crystal	space group	case	theory	remark	hole mass (harmonic mean over directions) [m_e]
cubic double perovskite barium yttrium niobate	-	+2.4% biaxial strain in (001), no Poisson relaxation	DFT (PBEsol)	doubtful	1.452
BiInKCs	R3m	P = 1.5 GPa	AK13	-	1.043